crystal	symmetry	case	theory	remark	electron affinity χ [eV]
BaCuBi	P-6m2	(11-20) slab, 4.6 Å film	HISS	-	2.3
GaAl4P2Sb3	Cm	(010) surface, 4.2 Å film	DFT-HSE06	-	3.5
ZrSe3	P21/m	two-dimensional (2D) nanosheet, 1 layer	DFT (LDA)	-	5.0
ordered GaSe0.5S0.5	Cm	two-dimensional (2D) nanosheet, 2 layers	r2SCAN+D4	doubtful	3.6
SrAl2TiO6	C2/c	(100) surface, 7.8 Å film	DFT-HSE06	-	1.9
Rb2YScS4	-	(11-20) film, about 8 Å thick	DFT (LDA)	-	2.7
PdSe6I2	-	As-on-Se substitution (As_Se) (site 2 of 3) in a sheet, 1 in 24	rVV10	-	5.2
Cd3ZnSTe3	R3m	(11-20) surface, 11.0 Å film	DFT (LDA)	-	4.2
FeAsSe	P21/c	(010) slab, 5.8 Å film	HISS	-	4.3
ZrS2	R-3m	two-dimensional (2D) nanosheet, 5 layers	r2SCAN+D3(BJ)	-	5.4
SrGeN2	P21/c	(001) slab, 13.1 Å film	DFT (LDA)	-	2.0
ordered Mg0.5Zn0.5S	Pnma	(001) slab, 6.9 Å film	DFT-PBEsol	-	3.4